At the r²SCAN on rescaled PBEsol geometries level, an isolated [10-10] nanowire with a diameter of 0.86 nm, made of hexagonal Co (P6_3/mmc) (24 atoms per unit cell) (remark: a lower magnetic state may have been missed) shows a DOS at EF of 0.793 states/(eV atom).